Computed values

Q: What does r2SCAN ΔSCF give for an O atom (neighbours Ga at 1.83 Å (which has 4 O), Ga at 1.88 Å (4 O), Zn at 2.07 Å (5 O); 3.77 Å from the defect) at an O vacancy (charge 0; the missing O was bonded to 1 In, 2 Ga and 1 Zn; nearest metals Zn at 1.5 Å, Ga at 1.7 Å, Ga at 2.3 Å, In at 2.4 Å and Ga at 3.7 Å) in low-density amorphous structure of InGaZnO4 at 5.53 grams per cubic centimetre (remark: not checked against measurements; a learned potential made the glass)?
A: The O 1s core-level binding energy shift relative to the O average in the defect-free film is 0.11 eV.